DFT results

triclinic C<sub>10</sub>H<sub>16</sub>O<sub>5</sub> (P1), at a pressure of 0.5 GPa by RS-DDH → computed E<sub>g</sub> 9.19 eV
rhombohedral In<sub>6</sub>GaAs<sub>7</sub> (R3) by HSE → computed E<sub>g</sub> 0.49 eV
monoclinic AuS (P2<sub>1</sub>/c) by N12-SX → computed E<sub>g</sub> 1.06 eV
V3GaC (Pm-3m) by PBEsol+DMFT → computed E<sub>g</sub> 0.00 eV